Computed values

Task: estimate the binary-encounter-Bethe (BEB) theory on Hartree-Fock orbitals with an ωB97M-V threshold result for gaseous Ti(NEtMe)4 (name: tetrakis(ethylmethylamido)titanium) (remark: not checked against measurements; Hartree-Fock's electronic state may differ from DFT's).
Answer: total electron-impact ionization cross section at the peak 45.3 Å² and peak position of the electron-impact ionization cross section 76 eV

Q: What does binary-encounter-Bethe (BEB) theory on Hartree-Fock orbitals with an ωB97M-V threshold give for gaseous PbMe4 (name: tetramethyllead) (remark: not checked against measurements; too low, as an outer core shell is left out)?
A: The total electron-impact ionization cross section at the peak is 17.1 Å² and the peak position of the electron-impact ionization cross section is 66 eV.

Task: estimate the binary-encounter-Bethe (BEB) theory on Hartree-Fock orbitals with an ωB97M-V threshold result for gaseous SiFI (name: fluoroiodosilylene) (remark: not checked against measurements).
Answer: total electron-impact ionization cross section at the peak 9.08 Å² and peak position of the electron-impact ionization cross section 60 eV

Task: estimate the binary-encounter-Bethe (BEB) theory on Hartree-Fock orbitals with an ωB97M-V threshold result for gaseous SnCl3(NMe2) (name: trichloro(dimethylamido)tin) (remark: not checked against measurements).
Answer: total electron-impact ionization cross section at the peak 19.4 Å² and peak position of the electron-impact ionization cross section 73 eV

Q: What does binary-encounter-Bethe (BEB) theory on Hartree-Fock orbitals with an ωB97M-V threshold give for gaseous ReBr3 (name: rhenium tribromide) (remark: not checked against measurements; Hartree-Fock's electronic state may differ from DFT's)?
A: The total electron-impact ionization cross section at the peak is 15.9 Å² and the peak position of the electron-impact ionization cross section is 65 eV.

Task: estimate the binary-encounter-Bethe (BEB) theory on Hartree-Fock orbitals with an ωB97M-V threshold result for gaseous TiCl2(OtBu) (name: (tert-butoxo)dichlorotitanium) (remark: not checked against measurements; Hartree-Fock's electronic state may differ from DFT's).
Answer: total electron-impact ionization cross section at the peak 21.0 Å² and peak position of the electron-impact ionization cross section 76 eV

Task: estimate the binary-encounter-Bethe (BEB) theory on Hartree-Fock orbitals with an ωB97M-V threshold result for gaseous Mo(allyl)2 (name: bis(allyl)molybdenum) (remark: not checked against measurements; Hartree-Fock's electronic state may differ from DFT's; a ground state's spin is unsure).
Answer: total electron-impact ionization cross section at the peak 21.1 Å² and peak position of the electron-impact ionization cross section 70 eV

Task: estimate the binary-encounter-Bethe (BEB) theory on Hartree-Fock orbitals with an ωB97M-V threshold result for gaseous Ni(OH)2 (name: dihydroxonickel) (remark: not checked against measurements; Hartree-Fock's electronic state may differ from DFT's).
Answer: total electron-impact ionization cross section at the peak 6.44 Å² and peak position of the electron-impact ionization cross section 104 eV

Q: What does binary-encounter-Bethe (BEB) theory on Hartree-Fock orbitals with an ωB97M-V threshold give for gaseous SH(OiPr) (name: hydrido(isopropoxo)sulfur) (remark: not checked against measurements)?
A: The total electron-impact ionization cross section at the peak is 12.9 Å² and the peak position of the electron-impact ionization cross section is 77 eV.

Q: What does binary-encounter-Bethe (BEB) theory on Hartree-Fock orbitals with an ωB97M-V threshold give for gaseous BCl(NMe2)2 (name: chlorobis(dimethylamino)borane) (remark: not checked against measurements)?
A: The total electron-impact ionization cross section at the peak is 19.9 Å² and the peak position of the electron-impact ionization cross section is 76 eV.

Q: What does binary-encounter-Bethe (BEB) theory on Hartree-Fock orbitals with an ωB97M-V threshold give for gaseous Sr(C5Me5) (name: (pentamethylcyclopentadienyl)strontium) (remark: not checked against measurements)?
A: The total electron-impact ionization cross section at the peak is 29.4 Å² and the peak position of the electron-impact ionization cross section is 64 eV.

Task: estimate the binary-encounter-Bethe (BEB) theory on Hartree-Fock orbitals with an ωB97M-V threshold result for gaseous Ni(O2CH) (name: (formato)nickel) (remark: not checked against measurements; Hartree-Fock's electronic state may differ from DFT's).
Answer: total electron-impact ionization cross section at the peak 7.87 Å² and peak position of the electron-impact ionization cross section 111 eV

Q: What does binary-encounter-Bethe (BEB) theory on Hartree-Fock orbitals with an ωB97M-V threshold give for gaseous Hf(NMe2)3(OMe) (name: tris(dimethylamido)(methoxo)hafnium) (remark: not checked against measurements; Hartree-Fock's electronic state may differ from DFT's)?
A: The total electron-impact ionization cross section at the peak is 31.6 Å² and the peak position of the electron-impact ionization cross section is 78 eV.

Task: estimate the binary-encounter-Bethe (BEB) theory on Hartree-Fock orbitals with an ωB97M-V threshold result for gaseous Ta(NtBu)(OH)3 (name: (tert-butylimido)trihydroxotantalum) (remark: not checked against measurements; Hartree-Fock's electronic state may differ from DFT's).
Answer: total electron-impact ionization cross section at the peak 21.6 Å² and peak position of the electron-impact ionization cross section 82 eV

Q: What does binary-encounter-Bethe (BEB) theory on Hartree-Fock orbitals with an ωB97M-V threshold give for gaseous PtF6 (name: platinum hexafluoride) (remark: not checked against measurements; its ionization threshold is unsure; Hartree-Fock's electronic state may differ from DFT's)?
A: The total electron-impact ionization cross section at the peak is 8.91 Å² and the peak position of the electron-impact ionization cross section is 130 eV.

Task: estimate the binary-encounter-Bethe (BEB) theory on Hartree-Fock orbitals with an ωB97M-V threshold result for gaseous InMe2(NSi2H6) (name: (disilylamido)dimethylindium) (remark: not checked against measurements).
Answer: total electron-impact ionization cross section at the peak 19.9 Å² and peak position of the electron-impact ionization cross section 70 eV